DFT results

PET-OMat-S (machine-learned potential) gives the (001) face of monoclinic niobium vanadium carbide Nb$_2$V$_2$C$_3$ [C2/m] (t$_{film}$ = 14.9 Å) a surface energy of 1.95 J/m².
r2SCAN meta-GGA predicts that the (100) face of tetragonal intermetallic NiSn$_4$ [P4/nbm] (t$_{film}$ = 6.3 Å) (remark: doubtful) has a surface energy of 0.34 J/m².